HSE06 on r2SCAN geometries gives an O atom (bonded to 1 In and 2 Ga at 1.91 to 2.15 Å) in amorphous indium gallium oxide with an atomic In:Ga ratio of 1:1 (melt-quench model no. 2, without defects) (remark: such values missed their lab check; a learned potential made the glass) a quadrupole coupling C_Q of ¹⁷O of 6.11 MHz.
r2SCAN+rVV10 predicts that a free-standing (110) film of 8 cation layers cut from polar orthorhombic (Pca21) HfO2 (polar axis c, with 3 NH3 taken up on each face per 36 Å² cell) (remark: not checked against measurements) has an effective coordination number in cation layer 1 (counted from the surface, mean of both faces) of 6.4, an effective coordination number in cation layer 2 (counted from the surface, mean of both faces) of 6.7, an effective coordination number in cation layer 3 (counted from the surface, mean of both faces) of 6.8 and an effective coordination number in cation layer 4 (counted from the surface, mean of both faces) of 6.8.
ωB97M-V//ωB97X-D3(BJ) predicts that gaseous (CH3)3CCO2 (remark: not checked against measurements) has an adiabatic ionization energy (the cation is in loosely held pieces) of 5.56 eV.
LDA gives monoclinic (P21/c) Hf0.5Zr0.5O2 with Sb on 6.25% of the cation sites and compensating vacancies on 1.56% of the O sites (stress-free, one quasi-random Hf15Zr15Sb2O63 cell) (remark: not checked against measurements) an energy relative to the polar Pca21 phase of -27.4 meV per formula unit.
binary-encounter-Bethe (BEB) theory on Hartree-Fock orbitals with an ωB97M-V threshold predicts that gaseous Mo(CO)2(PF3) (name: dicarbonyl(trifluorophosphine)molybdenum) (remark: not checked against measurements; Hartree-Fock's electronic state may differ from DFT's) has a total electron-impact ionization cross section at 10 eV of 0.535 Å², a total electron-impact ionization cross section at 12 eV of 1.41 Å², a total electron-impact ionization cross section at 15 eV of 2.57 Å², a total electron-impact ionization cross section at 20 eV of 4.84 Å², a total electron-impact ionization cross section at 30 eV of 9.49 Å² and a total electron-impact ionization cross section at 50 eV of 13.9 Å².
r2SCAN+rVV10 predicts that the reaction AlMe3 → C3H8Al* + H* (by C-H scission; AlMe3 = trimethylaluminium) on clean (111) surface of copper (supercell area of 0.88 nm²) (remark: not checked against measurements) has a reaction energy (from the separated reactants to the adsorbed products) of -0.92 eV.
HSE06 on r2SCAN geometries gives an H atom (neighbours Zn at 1.75 Å (which has 4 O), Zn at 1.82 Å (3 O); nearest O at 2.33 and 2.44 Å) with the most spin in its sphere at interstitial H (charge 0; as H on metal; nearest metals Zn at 1.7 Å, Zn at 1.8 Å, In at 2.9 Å, In at 3.3 Å and In at 3.5 Å) in amorphous In-Ga-Zn-O (In:Ga:Zn = 2:1:2) (remark: a learned potential made the glass; the structure isn't a minimum in HSE06; this form is never the stable one in HSE06) a net s spin on the atom (in its PAW sphere) of 0.228 electrons.
PBE0-D3(BJ)/SMD//B3LYP-D4 predicts that the aqueous cleavage of the Al-O bond of [Al(OH)3-OSi(OH)3]⁻ (a cluster model of a silicate of Al) by H2O2 (keeping its O-O bond) (3 added explicit waters, c(etchant) = 1 mol/L, via initial addition of the new group to the metal) (remark: this method missed its lab check; in ωB97M-V/SMD it lies below a neighboring minimum, so is no barrier from that side; includes the metal's uptake of water; the metal may hold too few waters; forms with a further bridge, which can be much lower, were left out) has a Gibbs energy of the third transition state relative to the separated reactants (Al-O breaks, 25 °C) of 50.3 kJ/mol.